Computed values

r²SCAN gives RhBe in Pm-3m a plasma energy of 8.8 eV, a root mean square Fermi speed of 0.71 ×10⁶ m/s, a states of both spins at Fermi level of 0.63 per eV per atom, an electron phonon coupling lambda of 0.36, a transport electron phonon coupling of 0.47 and a phonon energy below which half of the transport coupling lies of 21 meV.

PBEsol + spin-orbit coupling gives Ti2Ta2In in I4/mmm a plasma energy of 4.4 eV, a root mean square Fermi speed of 0.37 ×10⁶ m/s, a coupling weighted logarithmic mean phonon energy of 15 meV, a coupling weighted root mean square phonon energy of 18 meV, a lambda times mean square phonon energy of 170 meV² and a phonon energy below which half of lambda lies of 15 meV.

r²SCAN predicts that Ca2PdZn2 in Immm has a plasma energy (a) of 5.3 eV, a plasma energy (b) of 5.2 eV and a plasma energy (c) of 3.7 eV.

r²SCAN predicts that LaMg8Zn4 in I4/mmm has a plasma energy (a) of 3.8 eV and a plasma energy (c) of 5.8 eV.

PBEsol + spin-orbit coupling gives Sr2Pb3 in P4/mbm a plasma energy of 3.0 eV, a root mean square Fermi speed of 0.50 ×10⁶ m/s, a coupling weighted logarithmic mean phonon energy of 5.3 meV, a coupling weighted root mean square phonon energy of 6.8 meV, a lambda times mean square phonon energy of 30 meV² and a phonon energy below which half of lambda lies of 4.8 meV.

PBEsol + spin-orbit coupling gives La3Ir2B2N3 in I4/mmm a plasma energy of 2.8 eV, a root mean square Fermi speed of 0.43 ×10⁶ m/s, a states of both spins at Fermi level of 0.24 per eV per atom, an electron phonon coupling lambda of 0.36, a transport electron phonon coupling of 0.34 and a phonon energy below which half of the transport coupling lies of 22 meV.

r²SCAN predicts that La3Ni2B2N3 in I4/mmm has a plasma energy (a) of 4.8 eV and a plasma energy (c) of 2.7 eV.

r²SCAN predicts that Sr3Al2Si2 in Immm has a plasma energy of 2.3 eV, a root mean square Fermi speed of 0.47 ×10⁶ m/s, a states of both spins at Fermi level of 0.26 per eV per atom, an electron phonon coupling lambda of 0.26, a transport electron phonon coupling of 0.27 and a phonon energy below which half of the transport coupling lies of 20 meV.